crystal	space group	system	theory	remark	result	observed
tetragonal BaCuSn3	I4mm, no. 107	-	AM05	-	electronic DOS in a window of about ±0.2 eV centered on the Fermi energy 0.271 states/eV per atom; VRH shear modulus G 25.85 GPa; modulus of elasticity (Hill average) 66.91 GPa; C11 79.61 GPa; C12 48.89 GPa; C13 35.33 GPa	-
BeMg4Se3Te2	Imm2	-	DFT-PBEsol	-	elastic Debye temperature θ_D 230.8 K	-
hexagonal Ti4AuAsN2	P-6m2, no. 187	-	DFT (LDA)	-	electronic DOS in a window of about ±0.2 eV centered on the Fermi energy 0.479 states/eV per atom	-
trigonal RaSr2Se3	P-3m1, no. 164	(11-20) in-plane biaxial strain of +2%	r2SCAN+D3(BJ)-ATM	without LO-TO splitting	highest-frequency Γ mode without LO–TO splitting 178 cm^-1	-
trigonal SrH2CdO2Cl2	P3m1, no. 156	-	MACE-MPA-0 (machine-learned potential)	-	lowest zone-center optical phonon frequency (negative if imaginary) 27.77 cm^-1	-
monoclinic SrCaZnS3	C2/c, no. 15	-	DFT-PBEsol	without LO-TO splitting	highest-frequency Γ mode without LO–TO splitting 300 cm^-1	-
tetragonal Co4Al3Ge	P4/mmm, no. 123	(001) in-plane biaxial strain of -2%	DFT-r2SCAN	-	magnetization M 0.2 μB per atom	-
RbNaSe	P4/nmm	-	DFT-PBEsol	-	static k value 9	-
orthorhombic CuGaSTe	I212121, no. 24	-	DFT-r2SCAN	-	VRH shear modulus G 31.43 GPa; modulus of elasticity (Hill average) 81.54 GPa; Hill-averaged Poisson ratio 0.297; longitudinal sound velocity v_l (polycrystalline) 4.513 km/s; transverse elastic wave velocity in the polycrystal 2.425 km/s	-
cubic Pb7SnTe8	Fm-3m, no. 225	-	DFT-PBEsol	-	V/N 33 A^3/atom	-
cubic Pd3In	Pm-3m, no. 221	+2% [001] uniaxial strain, lateral dimensions fixed	DFT (LDA)	-	electronic DOS in a window of about ±0.2 eV centered on the Fermi energy 0.822 states/eV per atom; average v_F 3.536 10⁵ m/s; E_strain 4.071 meV atom⁻¹; longitudinal stress in uniaxial tension (+) or compression (−) 4.202 GPa	-
rhombohedral SrAlInSnO6	R3, no. 146	+2% biaxial strain parallel to (11-20), zero out-of-plane strain	r2SCAN+D3(BJ)	-	mean high-frequency relative permittivity 3.198; directionally averaged long-wavelength refractive index 1.788	-
Li7TaO6	R3	+2.4% uniaxial strain along [0001], other dimensions held	DFT-r2SCAN	-	theoretical band gap E_g 5.0 eV	-
tetragonal BeCdO2	I-42d, no. 122	-	DFT-PBEsol	without LO-TO splitting	highest-frequency Γ mode without LO–TO splitting 694 cm^-1	-
MgBe2ZnS4	P-42m	+2% biaxial strain in the (001) plane, other dimensions held	GW (G₀W₀@HSE06)	-	theoretical band gap E_g 5.0 eV	-
chalcopyrite CdSiAs2	I-42d, no. 122	strained +1.5% in shear between [110] and [001]	B3LYP+SOC	-	theoretical band gap E_g 1.2 eV	unstrained CdSiAs2 (chalcopyrite, I-42d): band gap = 1.55 eV (at Γ)